ScMo5 [Cmmm], (100) surface, 11.1 Å film / r2SCAN / computed band gap: 0.00 eV
orthorhombic GaAl5As3Sb3 [No. 25] / DD-RSH-CAM / computed widest gap near the Fermi level: 1.379 eV / computed gap between filled and empty levels: 1.379 eV